Simulation summary

[rev-vdW-DF2] Si-terminated hexagonal MoSi2(10-11) with subsurface interstitial N, 4 N* per cell, areal density 5.6 nm⁻², weakest-binding one moved to its minimum-energy site in the first 2.15 Å under the surface, other N* staying adsorbed (remark: this method missed its lab check on pure metals; the layer reconstructs the surface, and other reconstructions may be lower; metastable, as a structure with another adatom moved lies lower; reference state: metastable, as a structure with another adatom moved lies lower): relative energy vs. surface N = 0.67 eV
[rev-vdW-DF2] atomic nitrogen incorporated interstitially just below the Al-terminated (001) facet of θ-CuAl2, N coverage 5.5 atoms/nm² (4 per cell), most weakly bound atom at its most stable site 2.15–5 Å below the surface, the rest staying adsorbed (remark: this method missed its lab check on pure metals): relative energy vs. surface N = 0.57 eV